Computed values

Calculations on an O atom (bonded to 1 In and 3 Zn; 3.77 Å from the defect) at an O vacancy (charge 0; the missing O was bonded to 1 In and 3 Zn; nearest metals Zn at 1.6 Å, Zn at 1.8 Å, In at 1.9 Å, Zn at 2.5 Å and Ga at 3.3 Å) in amorphous InGaZnO4 with HSE06 on r²SCAN geometries (remark: such values missed their lab check; a learned potential made the glass) yield a C_Q(¹⁷O) of -2.46 MHz.